At the PET-MAD-S 1.6 (machine-learned potential) level, hafnium diantimonide (HfSb2) (P4/nmm) shows a bulk modulus of 90 GPa.
At the PET-OMat-S (machine-learned potential) level, CoNiInBi (Pmn21) shows a bulk modulus of 91 GPa.
According to r2SCAN, rock-salt calcium oxide (Fm-3m) has a bulk modulus of 117 GPa. Experiment gives CaO (Fm-3m) a bulk modulus of 112.5 GPa (adiabatic).
According to PET-MAD-S 1.6 (machine-learned potential), ordered Pd2Te0.5S0.5 (P-3m1) (2 + 2 superlattice) has a bulk modulus of 129 GPa.
At the r2SCAN level, MnCrB4 (P6/mmm) (2 + 2 superlattice) (remark: doubtful) shows a bulk modulus of 216 GPa.
At the SevenNet-0 (machine-learned potential) level, LaYIr2Zn (Pmmn) (2 + 2 superlattice) shows a bulk modulus of 106 GPa.
According to PET-OMat-S (machine-learned potential), Ti6NbMoCu4 (Pmmm) (1 + 1 superlattice) has a bulk modulus of 126 GPa.
At the PET-OMat-S (machine-learned potential) level, YbNi2As2 (I4/mmm) shows a bulk modulus of 117 GPa.
According to HSE06, Na2NiCuAs2 (P-6m2) has a bulk modulus of 47 GPa.
At the MACE-MPA-0 (machine-learned potential) level, CuPdSn (I4/mmm) shows a bulk modulus of 104 GPa.
At the SevenNet-l3i5 (machine-learned potential) level, ordered Hf0.5Ti0.5Ir (P4/mmm) (1 + 1 superlattice) shows a bulk modulus of 210 GPa.
According to PBEsol, Ba2SnPbO6 (P4/mmm) (1 + 1 superlattice) has a bulk modulus of 128 GPa.
According to SevenNet-0 (machine-learned potential), WRh2Co (Ama2) has a bulk modulus of 258 GPa.
According to PET-OMat-S (machine-learned potential), Y2CrFeIn (Pmma) (2 + 2 superlattice) has a bulk modulus of 64 GPa.
At the PET-OMat-S (machine-learned potential) level, TaAlSi (P21/m) (4 + 4 superlattice) shows a bulk modulus of 146 GPa.
According to LDA, CdHgSe2 (P-4m2) (1 + 1 superlattice) has a bulk modulus of 58 GPa.
According to PET-OMAD-S+D3(BJ) (machine-learned potential), Ag2AlGaS4 (I-4) (1 + 1 superlattice) has a bulk modulus of 77 GPa.
At the SevenNet-0+D3(BJ) (machine-learned potential) level, SrAgBiS3 (P21/m) shows a bulk modulus of 48 GPa.
At the r2SCAN level, SrCaAg2As2 (P-3m1) shows a bulk modulus of 58 GPa.
At the MACE-MPA-0 (machine-learned potential) level, TaTiMn4B2 (Amm2) (1 + 1 superlattice) shows a bulk modulus of 219 GPa.
According to PBEsol, CoNiIr4Si4 (P-3m1) (1 + 1 superlattice) has a bulk modulus of 240 GPa.
According to PET-OMat-S+D3(BJ) (machine-learned potential), BeAlGaTe4 (I-4) (1 + 1 superlattice) has a bulk modulus of 39 GPa.
At the SevenNet-0 (machine-learned potential) level, NbMo2 (P-3m1) shows a bulk modulus of 236 GPa.
At the MEAM (force field) level, Ni2MnFe (P4/mmm) (1 + 1 superlattice) (remark: not the ground state) shows a bulk modulus of 169 GPa.
At the PBEsol level, Cs2BaSrSb2 (Pccm) (1 + 1 superlattice) shows a bulk modulus of 14 GPa.
At the EAM (force field) level, W2Ag2CuAl3 (P4mm) shows a bulk modulus of 124 GPa.
According to PET-OMat-S (machine-learned potential), TaNbGa (I4mm) has a bulk modulus of 163 GPa.
According to SevenNet-0 (machine-learned potential), Cu6InSn (P-3m1) (2 + 2 superlattice) has a bulk modulus of 108 GPa.
At the SevenNet-0 (machine-learned potential) level, Co4CuAg (P4/mmm) (1 + 1 superlattice) (remark: doubtful: it relaxed to a cell whose proportions differ from the given one's by over 8%) shows a bulk modulus of 189 GPa.
At the PET-OMat-S (machine-learned potential) level, nickel monoboride (NiB) (Cmcm) shows a bulk modulus of 258 GPa.
According to MACE-MPA-0 (machine-learned potential), Zr4In2AlGa (Cmmm) (1 + 1 superlattice) has a bulk modulus of 98 GPa.
According to PBEsol, VPdPt (Pmmn) (2 + 2 superlattice) has a bulk modulus of 249 GPa.